Simulation summary

Li3V3S5Se in No. 8 (biaxially strained by +0.75% in the (001) plane) was studied in DFT-PBEsol, where its a-axis length equals 17.26 angstrom, its lattice parameter b equals 3.322 angstrom, its c lattice constant equals 6.241 angstrom, its ρ_calc equals 3.832 g/cm³, its average nearest-neighbor distance equals 2.373 angstrom and its distance from sulfur to the closest atom in its first coordination shell equals 2.233 angstrom.